Formula  Space group  Functional  Width of the photon-energy range with hyperbolic dispersion [eV]  ⟨ε2^inter⟩ (800–2500 nm)
ordered ZrGa1.5Al1.5  Pmmm, no. 47  DFT-r2SCAN  0.00  35